| crystal | system | method | remark | result |
|---|---|---|---|---|
| a-Si$_3$N$_4$ slab terminated by NH$_2$ (4.3 nm⁻²) and NH (4.3 nm⁻²) | reaction N-H* + HfI4 → N-HfI3* + HI, 1.16 nm² supercell, gas pressure 10 Pa | transition-state theory on optB88-vdW//r²SCAN+rVV10 | r2SCAN+rVV10 missed its lab check on sticking probabilities; includes a surface proton's move; its edge-sharing tetrahedra may be unusually reactive; one patch of a glass that a learned potential made; other bonds change too; the adsorbed by-product has given its proton to another atom; the slab has a lower form | log10 of the net turnover frequency in s⁻¹ at 150 °C, neglecting competing reactions 0.7; log10 of the net turnover frequency in s⁻¹ at 250 °C, neglecting competing reactions 2.8; log10 of the net turnover frequency in s⁻¹ at 350 °C, neglecting competing reactions 3.7; log10 of the net turnover frequency in s⁻¹ at 450 °C, neglecting competing reactions 3.9 |
| a-Ga-Zn-O (cation ratio Ga:Zn = 1:2) | Zn atom (neighbours O at 1.91, 1.93, 2.05 and 2.08 Å; nearest metal Zn at 2.92 Å; 4.96 Å from the defect) at an O vacancy holding one H (charge 0; as H on metal; the missing O was bonded to 2 Ga and 2 Zn; nearest metals Ga at 1.8 Å, Zn at 2.6 Å, Zn at 2.8 Å, Zn at 3.3 Å and Ga at 3.4 Å) | HSE06 on r²SCAN geometries | not checked against measurements; a learned potential made the glass; the isotropic part lacks core polarization; this form is never the stable one in HSE06 | ⁶⁷Zn isotropic hf coupling -7.7 MHz; smallest-magnitude ⁶⁷Zn A-tensor principal component -7.1 MHz; zinc-67 principal hyperfine parameter A of intermediate magnitude -7.7 MHz; ⁶⁷Zn HFC tensor principal value of greatest magnitude -8.1 MHz |